Relaxed structures from a DFT study of IrF6 adsorbed on Si-terminated IrSi(011) (axes b < a < c) precovered with 7.6 CH3 per nm²

They can include metastable forms and reference structures, such as a clean host or a free molecule. Learned potentials proposed many of the starting structures, and made any amorphous part.

A slab (C12F6H36Ir49Si48, net moment 0.7 μB), relaxed in rev-vdW-DF2 with the first 48 atoms held:
151
Lattice="13.176 0 0 -5.5698 11.9409 0 0 0 27.5" pbc="T T F"
Si 6.923 2.416 6
Si -0.296 2.818 6
Si 2.237 5.401 6
Si 8.194 5.803 6
Si -2.449 8.386 6
Si 3.507 8.788 6
Si 6.04 11.371 6
Si -1.179 11.774 6
Ir 0.398 0.6 6.788
Ir 4.62 2.107 6.788
Ir 8.888 3.585 6.788
Ir -0.066 5.092 6.788
Ir 4.201 6.571 6.788
Ir 8.423 8.078 6.788
Ir -0.485 9.556 6.788
Ir 3.737 11.063 6.788
Ir 6.696 0.194 7.05
Ir 10.963 1.672 7.05
Ir 2.009 3.179 7.05
Ir 6.277 4.657 7.05
Ir -2.677 6.164 7.05
Ir 1.59 7.643 7.05
Ir 5.812 9.15 7.05
Ir -3.096 10.628 7.05
Si 2.703 0.961 7.837
Si 8.66 1.364 7.837
Si 11.193 3.947 7.837
Si 3.973 4.349 7.837
Si 6.506 6.932 7.837
Si -0.713 7.334 7.837
Si 1.82 9.917 7.837
Si 7.777 10.319 7.837
Si 12.434 0.724 8.916
Si 5.215 1.126 8.916
Si 7.747 3.709 8.916
Si 0.528 4.111 8.916
Si 3.061 6.694 8.916
Si 9.018 7.096 8.916
Si -1.625 9.68 8.916
Si 4.331 10.082 8.916
Ir 10.131 0.415 9.704
Ir 1.222 1.894 9.704
Ir 5.444 3.401 9.704
Ir 9.712 4.879 9.704
Ir 0.758 6.386 9.704
Ir 5.025 7.864 9.704
Ir -3.929 9.371 9.704
Ir 0.339 10.849 9.704
Ir 7.504 1.483 9.922
Ir 11.795 2.954 9.932
Ir 2.822 4.473 9.941
Ir 7.123 5.949 9.889
Ir -1.866 7.455 9.925
Ir 2.418 8.926 9.93
Ir -2.256 11.907 9.858
Ir 6.621 10.446 9.95
Si 3.488 2.253 10.689
Si 9.52 2.637 10.686
Si -1.19 5.259 10.695
Si 4.845 5.617 10.663
Si 7.299 8.245 10.704
Si 0.143 8.61 10.685
Si 2.613 11.229 10.701
Si -4.537 11.594 10.668
Si 6.074 2.456 11.837
Si 3.892 8.079 11.849
Si 0.116 2.054 11.877
Si 8.624 5.038 11.889
Si 1.336 5.461 11.889
Si -3.318 8.439 11.871
Si -0.763 11.008 11.889
Si 5.149 11.421 11.89
Ir -3.078 10.747 12.423
Ir 6.299 4.781 12.468
Ir 3.671 5.764 12.636
Ir -2.663 6.244 12.647
Ir 6.702 0.287 12.656
Ir 4.096 1.322 12.7
Ir 11.025 1.725 12.653
Ir 8.361 2.754 12.652
Ir 2.01 3.251 12.675
Ir -0.627 4.281 12.688
Ir 7.907 7.291 12.702
Ir 1.647 7.712 12.67
Ir -1.032 8.72 12.651
Ir 5.828 9.224 12.702
Ir 3.173 10.274 12.707
Ir 7.484 11.708 12.662
Si 4.347 3.587 13.423
Si 5.617 6.924 13.457
Si 1.855 0.889 13.631
Si -0.331 6.527 13.649
Si 8.225 9.557 13.609
Si 0.841 9.942 13.634
Si 9.035 0.565 13.656
Si 10.247 3.957 13.654
C 6.152 0.935 14.644
C 11.827 1.508 14.643
C 9.974 6.834 14.644
C 1.614 3.774 14.727
C 2.445 7.557 14.677
H 5.058 0.86 14.824
H 6.45 1.976 14.81
H -0.45 2.119 14.75
H 8.891 6.707 14.848
H -2.933 7.885 14.789
H 3.386 8.105 14.752
C 5.378 9.686 14.759
H 12.111 0.466 14.875
F 7.213 4.376 14.877
H 1.874 4.824 14.875
H 4.291 9.726 14.931
H 0.551 3.659 14.987
H 2.658 6.517 14.971
H 5.772 10.678 14.991
F 4.515 3.627 15.124
F 5.59 6.776 15.16
H 6.62 0.314 15.407
H 11.105 1.82 15.397
H 2.2 3.18 15.431
H -2.686 6.235 15.392
H 1.754 7.969 15.415
C 2.014 0.761 15.518
C 10.003 3.915 15.536
C -0.296 6.354 15.546
H 5.797 8.96 15.461
C 8.392 9.511 15.502
C 0.389 9.96 15.48
C 9.043 0.38 15.552
H -0.46 10.646 15.619
H 9.554 2.955 15.813
H -0.831 5.441 15.832
H 0.053 8.962 15.782
H -3.726 9.558 15.793
H 2.891 11.428 15.814
H -3.336 11.653 15.751
H 2.856 1.369 15.881
H 9.292 4.683 15.857
H 0.72 6.274 15.944
H 7.96 8.592 15.923
H 7.882 10.376 15.949
H 10.049 0.234 15.957
H -0.793 7.199 16.043
H 1.11 1.058 16.07
H 8.581 1.242 16.056
H 10.942 4.031 16.097
Ir 5.864 4.909 16.216
H 1.196 10.267 16.161
F 7.164 5.97 17.122
F 6.191 3.286 17.156
F 4.44 5.449 17.381

A slab (C12F6H36Ir49Si48, net moment 0.6 μB), relaxed in rev-vdW-DF2 with the first 48 atoms held:
151
Lattice="13.176 0 0 -5.5698 11.9409 0 0 0 27.5" pbc="T T F"
Si 6.923 2.416 6
Si -0.296 2.818 6
Si 2.237 5.401 6
Si 8.194 5.803 6
Si -2.449 8.386 6
Si 3.507 8.788 6
Si 6.04 11.371 6
Si -1.179 11.774 6
Ir 0.398 0.6 6.788
Ir 4.62 2.107 6.788
Ir 8.888 3.585 6.788
Ir -0.066 5.092 6.788
Ir 4.201 6.571 6.788
Ir 8.423 8.078 6.788
Ir -0.485 9.556 6.788
Ir 3.737 11.063 6.788
Ir 6.696 0.194 7.05
Ir 10.963 1.672 7.05
Ir 2.009 3.179 7.05
Ir 6.277 4.657 7.05
Ir -2.677 6.164 7.05
Ir 1.59 7.643 7.05
Ir 5.812 9.15 7.05
Ir -3.096 10.628 7.05
Si 2.703 0.961 7.837
Si 8.66 1.364 7.837
Si 11.193 3.947 7.837
Si 3.973 4.349 7.837
Si 6.506 6.932 7.837
Si -0.713 7.334 7.837
Si 1.82 9.917 7.837
Si 7.777 10.319 7.837
Si 12.434 0.724 8.916
Si 5.215 1.126 8.916
Si 7.747 3.709 8.916
Si 0.528 4.111 8.916
Si 3.061 6.694 8.916
Si 9.018 7.096 8.916
Si -1.625 9.68 8.916
Si 4.331 10.082 8.916
Ir 10.131 0.415 9.704
Ir 1.222 1.894 9.704
Ir 5.444 3.401 9.704
Ir 9.712 4.879 9.704
Ir 0.758 6.386 9.704
Ir 5.025 7.864 9.704
Ir -3.929 9.371 9.704
Ir 0.339 10.849 9.704
Ir 7.505 1.483 9.927
Ir -1.374 2.951 9.855
Ir 2.816 4.475 9.945
Ir 7.114 5.93 9.859
Ir -1.86 7.447 9.948
Ir 2.42 8.93 9.942
Ir 6.62 10.435 9.933
Ir -2.264 11.915 9.937
Si 3.494 2.279 10.688
Si 9.514 2.646 10.654
Si -1.183 5.236 10.715
Si 4.834 5.621 10.671
Si 7.308 8.215 10.686
Si 0.14 8.605 10.706
Si 2.617 11.227 10.708
Si -4.562 11.602 10.675
Si -3.282 8.393 11.838
Si 0.096 2.093 11.859
Si 6.054 2.462 11.87
Si 8.62 5.038 11.893
Si 1.351 5.446 11.885
Si 3.906 8.006 11.858
Si -0.735 11.005 11.872
Si 5.172 11.422 11.875
Ir 10.95 1.807 12.394
Ir 6.296 4.771 12.427
Ir 8.336 2.779 12.643
Ir 5.803 9.193 12.631
Ir -3.029 10.645 12.608
Ir 6.735 0.276 12.662
Ir 4.106 1.292 12.671
Ir 2.033 3.24 12.683
Ir -0.602 4.289 12.726
Ir 3.683 5.73 12.668
Ir -2.668 6.226 12.692
Ir 7.904 7.287 12.704
Ir 1.662 7.683 12.672
Ir -0.973 8.733 12.719
Ir 3.221 10.263 12.706
Ir 7.482 11.748 12.676
Si 1.848 0.937 13.468
Si 8.121 9.544 13.475
Si 9.092 0.615 13.601
Si 4.403 3.567 13.599
Si 10.302 3.869 13.645
Si 5.667 6.846 13.623
Si -0.34 6.529 13.681
Si 0.96 9.93 13.661
C 2.491 7.357 14.634
C 5.17 9.698 14.621
C -2.281 10.243 14.588
C 6.293 0.893 14.676
C 1.433 3.591 14.735
C 9.795 6.689 14.679
H -1.772 9.246 14.688
H 4.061 9.705 14.74
H 6.555 1.952 14.786
H 2.697 6.289 14.848
H 8.718 6.45 14.814
H 3.423 7.909 14.758
H 5.221 0.782 14.919
H 0.379 3.305 14.911
H -3.231 7.747 14.914
H 5.526 10.699 14.856
H -1.545 11.005 14.855
F 12.306 0.408 14.986
H 1.554 4.654 14.959
F 1.873 0.798 15.173
F 8.072 9.644 15.18
H 6.858 0.317 15.408
H 2.027 3.013 15.447
H 10.317 6.1 15.434
H 1.799 7.698 15.403
H 5.546 9.008 15.38
H -3.049 10.222 15.365
C 9.266 0.548 15.487
C 4.562 3.541 15.492
C 10.245 3.676 15.528
C 5.868 6.702 15.509
C -0.355 6.394 15.581
C 0.829 9.88 15.562
H 6.257 5.692 15.699
H 10.325 0.588 15.765
H 10.65 2.68 15.753
H 5.615 3.604 15.796
H 4.132 2.624 15.92
H 9.212 3.732 15.904
H 4.033 4.406 15.92
H -0.838 5.452 15.863
H 6.604 7.426 15.889
H 0.386 8.929 15.878
H 3.276 11.557 15.888
H 8.744 1.394 15.953
H 0.639 6.378 16.037
H -0.928 7.218 16.03
H 1.819 9.968 16.035
H 0.191 10.674 15.965
H 10.847 4.401 16.085
H 4.934 6.823 16.077
Ir -5.148 11.578 16.288
F 6.661 10.663 17.24
F 0.31 1.275 17.252
F -3.793 10.852 17.441

A slab (C12F6H36Ir49Si48, net moment 0.9 μB), relaxed in rev-vdW-DF2 with the first 48 atoms held:
151
Lattice="13.176 0 0 -5.5698 11.9409 0 0 0 27.5" pbc="T T F"
Si 6.923 2.416 6
Si -0.296 2.818 6
Si 2.237 5.401 6
Si 8.194 5.803 6
Si -2.449 8.386 6
Si 3.507 8.788 6
Si 6.04 11.371 6
Si -1.179 11.774 6
Ir 0.398 0.6 6.788
Ir 4.62 2.107 6.788
Ir 8.888 3.585 6.788
Ir -0.066 5.092 6.788
Ir 4.201 6.571 6.788
Ir 8.423 8.078 6.788
Ir -0.485 9.556 6.788
Ir 3.737 11.063 6.788
Ir 6.696 0.194 7.05
Ir 10.963 1.672 7.05
Ir 2.009 3.179 7.05
Ir 6.277 4.657 7.05
Ir -2.677 6.164 7.05
Ir 1.59 7.643 7.05
Ir 5.812 9.15 7.05
Ir -3.096 10.628 7.05
Si 2.703 0.961 7.837
Si 8.66 1.364 7.837
Si 11.193 3.947 7.837
Si 3.973 4.349 7.837
Si 6.506 6.932 7.837
Si -0.713 7.334 7.837
Si 1.82 9.917 7.837
Si 7.777 10.319 7.837
Si 12.434 0.724 8.916
Si 5.215 1.126 8.916
Si 7.747 3.709 8.916
Si 0.528 4.111 8.916
Si 3.061 6.694 8.916
Si 9.018 7.096 8.916
Si -1.625 9.68 8.916
Si 4.331 10.082 8.916
Ir 10.131 0.415 9.704
Ir 1.222 1.894 9.704
Ir 5.444 3.401 9.704
Ir 9.712 4.879 9.704
Ir 0.758 6.386 9.704
Ir 5.025 7.864 9.704
Ir -3.929 9.371 9.704
Ir 0.339 10.849 9.704
Ir 7.507 1.478 9.924
Ir 11.793 2.952 9.928
Ir 2.815 4.468 9.933
Ir 7.121 5.943 9.863
Ir -1.868 7.452 9.921
Ir 2.419 8.925 9.925
Ir 6.62 10.439 9.948
Ir -2.258 11.901 9.856
Si 4.835 5.623 10.633
Si 3.493 2.249 10.68
Si 9.516 2.638 10.69
Si -1.191 5.256 10.69
Si 7.305 8.229 10.702
Si 0.143 8.608 10.68
Si 2.615 11.225 10.7
Si -4.539 11.59 10.663
Si 6.08 2.431 11.842
Si 0.116 2.038 11.874
Si 8.606 5.015 11.899
Si 1.332 5.443 11.885
Si 3.894 8.053 11.854
Si -3.328 8.419 11.868
Si -0.767 10.994 11.889
Si 5.15 11.393 11.887
Ir 6.275 4.754 12.405
Ir -3.085 10.729 12.416
Ir 11.022 1.704 12.636
Ir 3.66 5.741 12.613
Ir -2.666 6.224 12.634
Ir 1.637 7.699 12.646
Ir -1.04 8.706 12.642
Ir 6.704 0.267 12.66
Ir 4.096 1.303 12.685
Ir 8.354 2.739 12.663
Ir 2.014 3.231 12.658
Ir -0.625 4.264 12.677
Ir 7.904 7.267 12.702
Ir 5.826 9.193 12.696
Ir 3.173 10.253 12.699
Ir 7.481 11.693 12.657
Si 4.379 3.572 13.415
Si 5.631 6.856 13.463
Si 1.859 0.875 13.624
Si 10.25 3.934 13.64
Si -0.334 6.513 13.64
Si 8.217 9.537 13.605
Si 0.836 9.923 13.629
Si 9.037 0.544 13.652
C 11.831 1.488 14.624
C 9.98 6.803 14.638
C 6.168 0.924 14.651
H -0.447 2.102 14.732
C 1.616 3.758 14.708
C 2.435 7.552 14.652
H 3.379 8.095 14.725
H 5.075 0.851 14.831
H 6.466 1.968 14.81
H 8.896 6.676 14.841
H -2.93 7.855 14.788
C 5.382 9.656 14.752
H 12.119 0.446 14.857
H 1.892 4.803 14.864
H 4.295 9.7 14.925
H 0.549 3.659 14.961
H 2.641 6.516 14.954
H 5.78 10.648 14.984
F 4.509 3.56 15.112
F 5.576 6.756 15.166
H 6.64 0.303 15.411
H 11.111 1.797 15.382
H 2.189 3.155 15.414
H -2.678 6.202 15.382
H 1.747 7.971 15.39
C 9.06 0.35 15.547
C 2.016 0.748 15.511
C 10.001 3.898 15.515
C -0.284 6.335 15.535
H 5.797 8.928 15.454
C 8.393 9.497 15.497
C 0.385 9.944 15.475
H -0.455 10.64 15.612
F 7.123 4.4 15.722
H -3.337 11.639 15.745
H 9.598 2.922 15.803
H 9.242 4.628 15.813
H -0.814 5.418 15.822
H 0.04 8.95 15.778
H -3.723 9.538 15.783
H 2.901 11.403 15.811
H 10.069 0.191 15.942
H 2.858 1.354 15.875
H 0.735 6.256 15.926
H 7.955 8.583 15.922
H 7.889 10.365 15.945
H -0.782 7.176 16.038
H 1.112 1.047 16.061
H 8.615 1.215 16.058
H 10.925 4.071 16.087
H 1.196 10.243 16.155
Ir 5.423 5.001 16.419
F 3.66 5.596 16.911
F 5.335 3.51 17.587
F 6.267 6.194 17.625

A slab (C12F6H36Ir49Si48), relaxed in rev-vdW-DF2 with the first 48 atoms held:
151
Lattice="13.176 0 0 -5.5698 11.9409 0 0 0 27.5" pbc="T T F"
Si 6.923 2.416 6
Si -0.296 2.818 6
Si 2.237 5.401 6
Si 8.194 5.803 6
Si -2.449 8.386 6
Si 3.507 8.788 6
Si 6.04 11.371 6
Si -1.179 11.774 6
Ir 0.398 0.6 6.788
Ir 4.62 2.107 6.788
Ir 8.888 3.585 6.788
Ir -0.066 5.092 6.788
Ir 4.201 6.571 6.788
Ir 8.423 8.078 6.788
Ir -0.485 9.556 6.788
Ir 3.737 11.063 6.788
Ir 6.696 0.194 7.05
Ir 10.963 1.672 7.05
Ir 2.009 3.179 7.05
Ir 6.277 4.657 7.05
Ir -2.677 6.164 7.05
Ir 1.59 7.643 7.05
Ir 5.812 9.15 7.05
Ir -3.096 10.628 7.05
Si 2.703 0.961 7.837
Si 8.66 1.364 7.837
Si 11.193 3.947 7.837
Si 3.973 4.349 7.837
Si 6.506 6.932 7.837
Si -0.713 7.334 7.837
Si 1.82 9.917 7.837
Si 7.777 10.319 7.837
Si 12.434 0.724 8.916
Si 5.215 1.126 8.916
Si 7.747 3.709 8.916
Si 0.528 4.111 8.916
Si 3.061 6.694 8.916
Si 9.018 7.096 8.916
Si -1.625 9.68 8.916
Si 4.331 10.082 8.916
Ir 10.131 0.415 9.704
Ir 1.222 1.894 9.704
Ir 5.444 3.401 9.704
Ir 9.712 4.879 9.704
Ir 0.758 6.386 9.704
Ir 5.025 7.864 9.704
Ir -3.929 9.371 9.704
Ir 0.339 10.849 9.704
Ir -1.365 2.952 9.896
Ir 2.818 4.468 9.924
Ir 7.105 5.932 9.857
Ir -1.869 7.457 9.937
Ir 2.421 8.925 9.931
Ir -2.255 11.904 9.865
Ir 7.536 1.519 10.021
Ir 6.625 10.447 9.974
Si 4.811 5.633 10.65
Si 3.495 2.255 10.682
Si 9.549 2.657 10.678
Si -1.187 5.265 10.664
Si 7.299 8.221 10.706
Si 0.143 8.61 10.689
Si 2.591 11.217 10.712
Si -4.54 11.602 10.686
Si 8.537 5.038 11.83
Si 0.098 2.004 11.88
Si 6.006 2.425 11.886
Si 1.365 5.45 11.859
Si 3.914 8.02 11.875
Si -3.343 8.403 11.887
Si -0.771 10.981 11.903
Si 5.139 11.35 11.86
Ir 6.217 4.761 12.387
Ir -3.106 10.721 12.413
Ir 10.925 1.759 12.481
Ir 2.015 3.208 12.597
Ir -0.571 4.263 12.618
Ir 3.655 5.733 12.65
Ir -1.061 8.683 12.648
Ir 6.674 0.247 12.748
Ir 4.073 1.274 12.677
Ir 8.255 2.767 12.713
Ir -2.693 6.168 12.66
Ir 7.887 7.261 12.708
Ir 1.639 7.696 12.652
Ir 5.799 9.17 12.717
Ir 3.166 10.247 12.72
Ir 7.41 11.699 12.676
Si 10.356 3.886 13.419
Si 9 0.572 13.472
Si 1.857 0.858 13.614
Si 4.311 3.546 13.589
Si -0.356 6.504 13.628
Si 5.631 6.838 13.637
Si 8.191 9.536 13.606
Si 0.818 9.884 13.661
C 1.411 3.651 14.618
C 2.432 7.437 14.645
C 7.971 3.55 14.719
C 9.861 6.598 14.686
C 5.236 9.698 14.716
F 12.42 0.423 14.811
C 6.181 0.756 14.778
H 0.343 3.437 14.803
H 6.891 3.671 14.803
H 1.599 4.707 14.825
H 8.753 6.629 14.783
H 3.36 8 14.76
H 4.136 9.82 14.836
H 6.274 1.833 14.901
H 8.404 4.535 14.928
H 2.647 6.378 14.877
H 5.149 0.463 15.021
H -2.936 7.587 14.962
H 5.686 10.661 14.962
F 10.676 3.66 15.057
F 9.205 0.506 15.157
H 1.956 3.054 15.35
H 10.21 5.858 15.413
H 1.726 7.79 15.397
H 6.857 0.273 15.49
C 1.994 0.712 15.49
H 8.339 2.835 15.463
C 4.399 3.593 15.492
C -0.385 6.286 15.519
C 5.758 6.62 15.522
H 5.543 8.96 15.46
C 8.365 9.497 15.489
C 0.49 9.839 15.531
H 6.159 5.614 15.703
H -3.544 11.584 15.727
H 2.946 1.147 15.825
Ir 10.986 1.539 15.799
H -0.902 5.349 15.766
H 0.196 8.829 15.835
H -3.75 9.548 15.775
H -0.35 10.504 15.769
H 3.978 2.68 15.929
H 5.419 3.691 15.877
H 3.82 4.451 15.862
H 7.95 8.572 15.907
H 7.832 10.354 15.929
H 1.159 1.169 16.035
H 0.612 6.234 15.968
H 4.793 6.706 16.041
H -0.932 7.111 15.998
H 6.455 7.335 15.975
H 1.359 10.151 16.133
F -0.671 2.43 16.546
F 5.548 11.921 16.874
F 9.743 2.364 17.01

A slab (C12F6H36Ir49Si48, net moment 2 μB), relaxed in rev-vdW-DF2 with the first 48 atoms held:
151
Lattice="13.176 0 0 -5.5698 11.9409 0 0 0 27.5" pbc="T T F"
Si 6.923 2.416 6
Si -0.296 2.818 6
Si 2.237 5.401 6
Si 8.194 5.803 6
Si -2.449 8.386 6
Si 3.507 8.788 6
Si 6.04 11.371 6
Si -1.179 11.774 6
Ir 0.398 0.6 6.788
Ir 4.62 2.107 6.788
Ir 8.888 3.585 6.788
Ir -0.066 5.092 6.788
Ir 4.201 6.571 6.788
Ir 8.423 8.078 6.788
Ir -0.485 9.556 6.788
Ir 3.737 11.063 6.788
Ir 6.696 0.194 7.05
Ir 10.963 1.672 7.05
Ir 2.009 3.179 7.05
Ir 6.277 4.657 7.05
Ir -2.677 6.164 7.05
Ir 1.59 7.643 7.05
Ir 5.812 9.15 7.05
Ir -3.096 10.628 7.05
Si 2.703 0.961 7.837
Si 8.66 1.364 7.837
Si 11.193 3.947 7.837
Si 3.973 4.349 7.837
Si 6.506 6.932 7.837
Si -0.713 7.334 7.837
Si 1.82 9.917 7.837
Si 7.777 10.319 7.837
Si 12.434 0.724 8.916
Si 5.215 1.126 8.916
Si 7.747 3.709 8.916
Si 0.528 4.111 8.916
Si 3.061 6.694 8.916
Si 9.018 7.096 8.916
Si -1.625 9.68 8.916
Si 4.331 10.082 8.916
Ir 10.131 0.415 9.704
Ir 1.222 1.894 9.704
Ir 5.444 3.401 9.704
Ir 9.712 4.879 9.704
Ir 0.758 6.386 9.704
Ir 5.025 7.864 9.704
Ir -3.929 9.371 9.704
Ir 0.339 10.849 9.704
Ir 7.507 1.486 9.93
Ir -1.371 2.954 9.865
Ir 2.822 4.467 9.93
Ir 7.119 5.939 9.865
Ir -1.866 7.455 9.933
Ir 2.432 8.921 9.864
Ir 6.624 10.438 9.932
Ir -2.254 11.908 9.867
Si 3.504 2.251 10.722
Si 9.517 2.642 10.665
Si -1.186 5.243 10.708
Si 4.833 5.624 10.664
Si 7.306 8.229 10.704
Si 0.139 8.615 10.667
Si 2.616 11.216 10.692
Si -4.535 11.595 10.664
Si 0.125 2.059 11.915
Si 6.037 2.451 11.889
Si 8.617 5.043 11.914
Si 1.355 5.44 11.88
Si 3.931 8.025 11.908
Si -3.324 8.437 11.891
Si -0.767 11.018 11.918
Si 5.161 11.41 11.882
Ir 10.96 1.798 12.424
Ir 6.28 4.78 12.425
Ir 1.594 7.764 12.41
Ir -3.102 10.768 12.444
Ir 6.73 0.247 12.649
Ir 8.332 2.779 12.648
Ir 3.651 5.765 12.648
Ir 7.441 11.728 12.631
Ir 4.098 1.301 12.735
Ir 2.048 3.253 12.653
Ir -0.585 4.286 12.709
Ir -2.638 6.232 12.661
Ir 7.908 7.267 12.698
Ir -1.03 8.759 12.658
Ir 5.847 9.207 12.66
Ir 3.22 10.254 12.681
Si 9.076 0.593 13.592
Si 1.788 0.924 13.649
Si 4.404 3.587 13.609
Si 10.309 3.884 13.631
Si -0.29 6.573 13.601
Si 5.629 6.865 13.629
Si 8.191 9.552 13.598
Si 0.955 9.849 13.635
C 6.217 0.755 14.677
C 1.597 3.814 14.681
C -3.121 6.735 14.698
C 5.35 9.7 14.697
H 1.835 4.874 14.82
H 5.132 0.639 14.865
H 6.507 1.794 14.863
H 0.526 3.662 14.913
H 8.989 6.535 14.92
H -2.919 7.798 14.863
H 4.286 9.499 14.92
H 5.548 10.765 14.855
H 6.705 0.113 15.41
H 2.167 3.225 15.4
H -2.532 6.16 15.412
H 5.945 9.13 15.41
C 9.29 0.54 15.474
C 1.454 0.922 15.494
C 4.629 3.524 15.488
C 10.281 3.783 15.519
C -0.059 6.557 15.482
C 5.637 6.753 15.517
C 8.448 9.496 15.467
C 1.186 9.582 15.484
H 1.772 8.656 15.577
H 10.35 0.671 15.736
H 0.505 1.443 15.698
H 5.698 3.608 15.733
H 1.006 6.665 15.729
H -3.682 9.738 15.708
H 10.392 2.732 15.8
H 5.788 5.703 15.786
H -4.199 11.832 15.844
H 4.263 2.582 15.922
H 9.336 4.157 15.941
H -0.411 5.615 15.924
H 8.219 8.505 15.881
F -1.683 11.029 15.92
H 3.385 11.524 15.892
H 8.711 1.343 15.952
H 11.11 4.338 15.979
H 4.101 4.357 15.972
H 4.689 7.093 15.962
H 6.456 7.332 15.963
H -0.598 7.392 15.954
H 0.23 9.449 16.006
H 7.812 10.233 15.976
H 1.728 10.383 15.996
H 2.253 1.383 16.09
F 3.726 1.118 17.723
F 0.35 11.547 17.659
Ir -1.51 11.179 17.843
F -1.163 9.303 17.879
F -3.372 10.837 17.998
F -1.35 11.302 19.714

A slab (C12H36Ir48Si48), relaxed in rev-vdW-DF2 with the first 48 atoms held:
144
Lattice="13.176 0 0 -5.5698 11.9409 0 0 0 27.5" pbc="T T F"
Si 6.923 2.416 6
Si -0.296 2.818 6
Si 2.237 5.401 6
Si 8.194 5.803 6
Si -2.449 8.386 6
Si 3.507 8.788 6
Si 6.04 11.371 6
Si -1.179 11.774 6
Ir 0.398 0.6 6.788
Ir 4.62 2.107 6.788
Ir 8.888 3.585 6.788
Ir -0.066 5.092 6.788
Ir 4.201 6.571 6.788
Ir 8.423 8.078 6.788
Ir -0.485 9.556 6.788
Ir 3.737 11.063 6.788
Ir 6.696 0.194 7.05
Ir 10.963 1.672 7.05
Ir 2.009 3.179 7.05
Ir 6.277 4.657 7.05
Ir -2.677 6.164 7.05
Ir 1.59 7.643 7.05
Ir 5.812 9.15 7.05
Ir -3.096 10.628 7.05
Si 2.703 0.961 7.837
Si 8.66 1.364 7.837
Si 11.193 3.947 7.837
Si 3.973 4.349 7.837
Si 6.506 6.932 7.837
Si -0.713 7.334 7.837
Si 1.82 9.917 7.837
Si 7.777 10.319 7.837
Si 12.434 0.724 8.916
Si 5.215 1.126 8.916
Si 7.747 3.709 8.916
Si 0.528 4.111 8.916
Si 3.061 6.694 8.916
Si 9.018 7.096 8.916
Si -1.625 9.68 8.916
Si 4.331 10.082 8.916
Ir 10.131 0.415 9.704
Ir 1.222 1.894 9.704
Ir 5.444 3.401 9.704
Ir 9.712 4.879 9.704
Ir 0.758 6.386 9.704
Ir 5.025 7.864 9.704
Ir -3.929 9.371 9.704
Ir 0.339 10.849 9.704
Ir 7.506 1.484 9.93
Ir 11.795 2.953 9.864
Ir 2.817 4.478 9.949
Ir 7.115 5.929 9.86
Ir -1.859 7.445 9.942
Ir 2.421 8.931 9.943
Ir 6.629 10.447 9.954
Ir -2.257 11.918 9.958
Si 3.507 2.286 10.696
Si 9.512 2.643 10.667
Si -1.187 5.241 10.713
Si 4.836 5.624 10.673
Si 7.291 8.216 10.655
Si 0.144 8.608 10.713
Si 2.615 11.231 10.708
Si -4.543 11.593 10.658
Si 0.061 2.126 11.819
Si -3.216 8.395 11.827
Si 6.058 2.457 11.871
Si 8.641 5.029 11.9
Si 1.351 5.478 11.892
Si 3.926 8.032 11.882
Si -0.731 11.003 11.91
Si 5.164 11.413 11.898
Ir 10.957 1.79 12.427
Ir 6.298 4.767 12.428
Ir 2.041 3.269 12.644
Ir 6.746 0.286 12.689
Ir 4.11 1.306 12.697
Ir 8.344 2.771 12.66
Ir -0.604 4.296 12.724
Ir 3.683 5.739 12.666
Ir -2.659 6.239 12.737
Ir 7.886 7.256 12.666
Ir 1.675 7.708 12.697
Ir -0.96 8.722 12.727
Ir 5.82 9.213 12.713
Ir 3.203 10.261 12.704
Ir -3.017 10.66 12.719
Ir 7.488 11.759 12.688
Si 1.817 0.988 13.24
Si 8.157 9.509 13.191
Si 9.116 0.589 13.599
Si 4.412 3.588 13.59
Si 10.297 3.877 13.649
Si 5.658 6.845 13.626
Si -0.307 6.517 13.679
Si 0.925 9.941 13.667
C 6.362 0.908 14.712
C 1.453 3.312 14.742
C 9.877 6.718 14.74
C 2.488 7.472 14.675
H 6.626 1.968 14.816
H 3.396 8.073 14.772
C 5.612 9.744 14.793
C -2.647 10.458 14.844
H 0.36 3.205 14.856
H 2.755 6.42 14.896
H -3.393 7.805 14.853
H 5.778 10.821 14.891
H 5.295 0.799 14.968
H 8.903 6.259 14.977
H -2.227 9.471 15.082
H -1.919 11.222 15.139
H 1.757 4.279 15.156
H 4.611 9.509 15.179
H 6.941 0.329 15.432
H 1.918 2.526 15.36
H 1.78 7.791 15.441
H 6.352 9.227 15.417
H -3.562 10.604 15.437
C 9.373 0.506 15.485
C 4.531 3.533 15.491
C 10.166 3.739 15.54
H -2.581 6.368 15.484
C 5.828 6.726 15.517
C -0.199 6.265 15.568
C 0.71 9.936 15.562
H 10.444 0.596 15.709
H 10.612 2.777 15.825
H 5.58 3.578 15.813
H -0.806 5.396 15.848
H 5.968 5.668 15.768
H 6.724 7.27 15.848
H 4.09 2.609 15.891
H 9.11 3.737 15.855
H 4 4.392 15.929
H 0.825 6.054 15.892
H 0.295 8.974 15.884
H 0.008 10.714 15.88
H 3.445 11.491 15.893
H 8.848 1.326 15.993
H 10.682 4.53 16.094
H -0.564 7.137 16.132
H 4.961 7.109 16.072
H 1.663 10.097 16.091
